DFT results

compound  space group  theory  result  lab value
La4Mo2O11  No. 86  r²SCAN+U  ρ 6.39 g/cc; decomposition energy ΔEd (compound minus competing phases) 11 meV per atom  -
samarium (Sm)  No. 225  r2SCAN  ρ 7.37 g/cc; density of states at the Fermi level 1.24 per eV per atom  Sm (R-3m): density = 7.48 g/cm³ (293 K)
V5C2  C2/c  r2SCAN  ρ 6.25 g/cc; decomposition energy ΔEd (compound minus competing phases) 42 meV per atom; cohesive energy (E_coh) 5.96 eV/atom; density of states at the Fermi level 0.39 per eV per atom  -
LiGdZn2Ge2  No. 194  r2SCAN  ρ 6.82 g/cc; decomposition energy ΔEd (compound minus competing phases) 19 meV per atom; cohesive energy (E_coh) 3.22 eV/atom; density of states at the Fermi level 0.20 per eV per atom  -
Pb2GeTeSe2  No. 156  r²SCAN+rVV10  ρ 7.51 g/cc; decomposition energy ΔEd (compound minus competing phases) 40 meV per atom; cohesive energy (E_coh) 3.44 eV/atom  -
KLiMn2Si4O12  C2/m  r²SCAN+U  ρ 3.24 g/cc; decomposition energy ΔEd (compound minus competing phases) -17 meV per atom  density = 3.21 g/cm³ (norrishite 1M, single crystal, calculated from X-ray cell)
Ti3V2Mn3  No. 160  r2SCAN  ρ 6.03 g/cc; decomposition energy ΔEd (compound minus competing phases) 52 meV per atom; cohesive energy (E_coh) 4.23 eV/atom; density of states at the Fermi level 0.94 per eV per atom  -
V3Zn2N  No. 213  r2SCAN  ρ 7.13 g/cc; decomposition energy ΔEd (compound minus competing phases) -40 meV per atom; cohesive energy (E_coh) 4.27 eV/atom; density of states at the Fermi level 0.27 per eV per atom  -